Computed values

Formula & Space group & Theory & Enthalpy of formation [eV atom⁻¹] \\
\hline
orthorhombic NbV$_4$B$_6$ & Cmmm & r2SCAN & -0.87 \\
orthorhombic TeSeO$_4$ & Pbam & r2SCAN+rVV10 & -0.94 \\
triclinic K$_3$As$_4$OBr$_2$Cl$_4$F$_7$ & P1 & HSE06 & -1.78 \\
CaGa3N3 & R3m & r2SCAN & -0.71 \\
InGa4AlN6 & Pmm2 & r2SCAN & -0.68 \\
tetragonal LaPaO$_4$ & I4$_1$/amd & HSE06 & -3.82 \\
trigonal Li$_4$Cu$_3$Ge$_2$C$_6$ & P$\bar{3}$m1 & r2SCAN & -0.11 \\
Mg4Be16Se17S3 & P-4m2 & r2SCAN+rVV10 & -1.05 \\
Al6WO12 & R-3 & r2SCAN & -2.81 \\
orthorhombic GaGeSi$_3$As & P2$_1$2$_1$2$_1$ & r2SCANh & -0.06 \\
cubic LiNi$_2$As & Fm$\bar{3}$m & r2SCAN & -0.32 \\
TiMo2Al & Fm-3m & r2SCAN & 0.03 \\
chalcopyrite MgSiAs$_2$ & - & r2SCAN & -0.42 \\
AlTi$_4$N$_3$ MAX phase & - & r2SCAN & -1.64 \\
rhombohedral Ti$_2$AlB$_2$N$_2$ & R$\bar{3}$m & r2SCAN & -1.35 \\
rhombohedral TlScSe$_2$ & R$\bar{3}$m & HSE06 & -1.42 \\